Q: What does r2SCAN+rVV10 give for Sr$_6$SnSiO$_2$ in No. 123 (1 + 1 superlattice)?
A: The formation energy is -1.6 eV per atom.

Q: What does HSE06 give for Hg3ZnSeSTe2 in P3m1 (2 + 2 superlattice)?
A: The theoretical band gap is 0.0 eV.

Task: estimate the LDA result for ZrNbFe in No. 123 (1 + 1 superlattice).
Answer: formation energy -0.1 eV per atom

Task: estimate the LDA result for Rb$_2$MnBr$_2$Cl$_2$ in No. 139 (1 + 1 superlattice) (remark: not the ground state).
Answer: formation energy -1.8 eV per atom